First-principles data

compound, space group, method, remark, average electron effective mass [m_e]
CuNb2O6, P-1, hybrid DFT (HSE06), not the ground state; doubtful, 2.42
MgPb2SSe2, Cmc21, HISS, -, 0.22
intermetallic LiTiPtTl, F-43m, LMBJ, -, 2.60
KAgAu2Se2, C2/m, DFT-PBEsol, -, 0.30
NaCd2GaSe4, I-4, HLE17, -, 0.21
Cd2HgSe2Te, Cm, EV93, -, 0.06
beryllium magnesium tin phosphide (BeMgSn2P4), I-42m, DFT-PBEsol, -, 0.16
Rb2SBr4, I4/mmm, DFT (LDA), -, 0.55
molybdenum tungsten sulfide (MoWS6), P4cc, r2SCAN+D3(BJ), -, 0.40
YLuVAsO8, I-4m2, mBEEF, -, 2.36
Sc2AlGaW2O12, P-3, DFT-PBEsol, -, 1.41
potassium thallium indium oxide (K3Tl2InO6), C2/m, DFT-PBEsol, -, 0.30
yttrium palladium phosphide (YPdP), F-43m, DFT (r2SCAN), doubtful, 0.52
iridium gallium sulfide (IrGaS), Pmn21, DFT-PBEsol, -, 0.54
Cd2AsP3, C2, TASK, -, 0.29
Al2Ga3Sb2As3, Cm, DFT-PBEsol, doubtful, 0.05